DFT results

1. Al5P2Sb3 (Imm2): r2SCAN meta-GGA V/N 25.5 Å³/atom
2. Sr2GeTe4 (#11), same cell size and shape as Ba2GeTe4: r2SCAN meta-GGA average nearest-neighbour interatomic distance 2.827 Å, ⟨d_NN⟩ (Sr site, 6-fold coordination) 3.525 Å